{"compound": "Ba6Y2Ga4O15", "space_group": "P2/c", "system": "(013) surface", "method": "DFT-r2SCAN", "surface energy γ [J m-2]": 1.04}
{"compound": "beta-Na₂U₂O₇", "system": "(11-1) facet", "method": "DFT-r2SCAN", "remark": "perhaps lowered by a distortion", "surface energy γ [J m-2]": 0.72}